| Compound | System | Functional | Remark | ¹⁷O NMR quadrupolar coupling parameter C_Q [MHz] |
|---|---|---|---|---|
| a-InGaZnO<sub>4</sub> cooled at a rate of 270 × 10¹² K/s | O atom (bonded to 2 Ga and 1 Zn; 2.58 Å from the defect) at an O vacancy (charge +2; the missing O was bonded to 2 In and 1 Ga; nearest metals Ga at 1.9 Å, In at 2.4 Å, In at 2.6 Å, Ga at 3.5 Å and Ga at 3.5 Å) | HSE06 on r2SCAN geometries | such values missed their lab check; a learned potential made the glass; the sign means little, as η is near 1 | 5.47 |